Calculated properties

Na2Mn3BiO8 (space group R-3m) was studied in PBE+U, where its volume per atom equals 13.0 Å^3/atom.
monoclinic Ge4SSe2Te (space group Pm) (uniaxially strained by +3% along [001]) was studied in HSE06, where its theoretical Eg equals 0.94 eV.